{"formula": "SnSi3CGe3", "sg": "Pm", "case": "As replacing Ge (next to 2 Si and 2 Sn), with 16.7% arsenic", "xc": "GGA-PBEsol", "average DOS within approximately ±0.4 eV of the Fermi level [states/eV per atom]": 0.182}
{"formula": "α-tungsten silicide (001)", "case": "15.7 Å thick layer", "xc": "r2SCAN meta-GGA", "average DOS within approximately ±0.2 eV of the Fermi level [states/eV per atom]": 0.272}
{"formula": "Li (elemental lithium)", "case": "(110)-oriented film, thickness of about 11 Å, with substitution of the outermost Li by Sc", "xc": "GGA-PBEsol", "mean distance to the closest neighbouring atom [angstrom]": 3.024, "thickness t measured between outermost atomic centres [angstrom]": 9.297, "distance from a substituted site to the nearest host atom in the film [angstrom]": 3.077}
{"formula": "epsilon-indium(II) selenide", "case": "neutral interstitial In, in-plane strain: +2% biaxial, plane: (0001), cell size: 32 atoms, μ_Se at the Se-rich limit", "xc": "DFT-LDA", "remark": "doubtful: it includes the strain energy of another functional's geometry", "E_f [eV]": 1.94}